DFT results

When a free pair of neutral cobalt and ruthenium atoms (lowest-energy electronic solution found, interaction potential in units of the bare nucleus–nucleus Coulomb energy) is calculated with scalar-relativistic r2SCAN (remark: not checked against measurements), the screening function (0.7 Å apart) is 0.0221 and the screening function (0.8 Å apart) is 0.0142.
When a free pair of neutral tin and bismuth atoms (lowest-energy electronic solution found, interaction potential in units of the bare nucleus–nucleus Coulomb energy) is calculated with scalar-relativistic r2SCAN (remark: not checked against measurements; lacks spin-orbit coupling, which matters here), the screening function (1.2 Å apart) is 0.00303, the screening function (1.3 Å apart) is 0.00213, the screening function (1.4 Å apart) is 0.00150, the screening function (1.5 Å apart) is 0.00105, the screening function (1.6 Å apart) is 0.000728 and the screening function (1.8 Å apart) is 0.000322.
We ran scalar-relativistic r2SCAN on a free pair of neutral zirconium and niobium atoms (lowest-energy electronic solution found, interaction potential in units of the bare nucleus–nucleus Coulomb energy) (remark: not checked against measurements; r2SCAN's free Zr atom has a configuration that isn't the lowest in CCSD(T)) and found that its screening function (1 Å apart) is 0.00807, its screening function (1.1 Å apart) is 0.00547, its screening function (1.2 Å apart) is 0.00366, its screening function (1.3 Å apart) is 0.00238, its screening function (1.4 Å apart) is 0.00148 and its screening function (1.5 Å apart) is 0.000847.
We ran scalar-relativistic r2SCAN on a free pair of neutral ruthenium and barium atoms (lowest-energy electronic solution found, interaction potential in units of the bare nucleus–nucleus Coulomb energy) (remark: not checked against measurements) and found that its screening function (0.35 Å apart) is 0.0893, its screening function (0.4 Å apart) is 0.0706, its screening function (0.45 Å apart) is 0.0573, its screening function (0.5 Å apart) is 0.0472, its screening function (0.6 Å apart) is 0.0320 and its screening function (0.7 Å apart) is 0.0216.
We ran scalar-relativistic r2SCAN on a free pair of neutral manganese and iridium atoms (lowest-energy electronic solution found, interaction potential in units of the bare nucleus–nucleus Coulomb energy) (remark: not checked against measurements; lacks spin-orbit coupling, which matters here) and found that its screening function (1.6 Å apart) is 0.000190, its screening function (1.8 Å apart) is -5.99e-05 and its screening function (2 Å apart) is -0.000175.
We ran scalar-relativistic r2SCAN on a free pair of neutral carbon and aluminum atoms (lowest-energy electronic solution found, interaction potential in units of the bare nucleus–nucleus Coulomb energy) (remark: not checked against measurements) and found that its screening function (0.7 Å apart) is 0.0507, its screening function (0.8 Å apart) is 0.0375, its screening function (0.9 Å apart) is 0.0280, its screening function (1 Å apart) is 0.0206, its screening function (1.1 Å apart) is 0.0144 and its screening function (1.2 Å apart) is 0.00942.
When an isolated pair of neutral Sr and Ta atoms (lowest electronic state found, the interaction energy over the bare nuclei's repulsion) is calculated with scalar-relativistic r2SCAN (remark: not checked against measurements), the screening function (0.8 Å apart) is 0.0115, the screening function (0.9 Å apart) is 0.00804 and the screening function (1 Å apart) is 0.00563.
When a free pair of neutral phosphorus and argon atoms (lowest-energy electronic solution found, interaction potential in units of the bare nucleus–nucleus Coulomb energy) is calculated with scalar-relativistic r2SCAN (remark: not checked against measurements), the screening function (1 Å apart) is 0.0213, the screening function (1.1 Å apart) is 0.0153, the screening function (1.2 Å apart) is 0.0108, the screening function (1.3 Å apart) is 0.00767, the screening function (1.4 Å apart) is 0.00548 and the screening function (1.5 Å apart) is 0.00397.